MgZnSe2 [P-4m2, no. 115], Cr incorporated on the Zn sublattice, an ordered alloy / DD-RSH-CAM / Cr–Se nearest-neighbour bond length for charge +1 2.44 Å / displacement of Cr from the lattice site in charge state +1 0.14 Å / Cr–Se nearest-neighbour bond length for charge 0 2.54 Å / displacement of Cr from the lattice site in charge state 0 0.02 Å / Cr–Se nearest-neighbour bond length for charge -1 2.60 Å / displacement of Cr from the lattice site in charge state -1 0.02 Å